Calculated properties

1. amorphous InGaZnO4, Ga atom (bonded to 4 O; 2.51 Å from the defect) at interstitial H (charge -1; as a hydroxyl; nearest metals Zn at 2.4 Å, Zn at 2.5 Å, Ga at 2.5 Å, Ga at 2.5 Å and In at 2.8 Å): LAK on r²SCAN geometries (remark: such values missed their lab check; a learned potential made the glass; metals trap two of the electrons, and in HSE06 such forms are almost never as stable as charge +1) ⁷¹Ga quadrupolar coupling constant C_Q 12.1 MHz